| Formula | Case | Method | Remark | Frozen-atom removal energy (to take neutral F far away with every atom frozen) [eV] |
|---|---|---|---|---|
| aminated monoclinic HfO2(001), with 3.8 bridging NH2 and 3.8 bridging OH per nm², then modified (added HF: 0.9 per nm²) | recoil ejection of F from the surface, F atom 1.60 Å below the topmost atom, with 2 F-Hf bonds to the surface, recoil along the outward surface normal, 1.06 nm² cell, 0 K | r²SCAN | not checked against measurements | 7.45 |